According to r2SCAN+D3, bismuth telluride iodide (P3m1) has a density of 6.64 g/cm³ and an energy above competing phases of -32 meV/atom. In the lab, BiTeI (P3m1) shows a density of 6.91 g/cm³ (experimental density).
According to r2SCAN+rVV10, K2CoC2O6 (C2/m) has a density of 3.31 g/cm³, an energy above competing phases of 6 meV/atom and a cohesive energy of 5.29 eV/atom.